According to PET-OMAD-S (machine-learned potential), Cu2ZnGeS4 in P-42m has a compression modulus of 82 GPa.

According to PET-OMat-S (machine-learned potential), Ag1 Mn1 Te4 Tl2 in I4̄2m, #121 has a compression modulus of 29 GPa.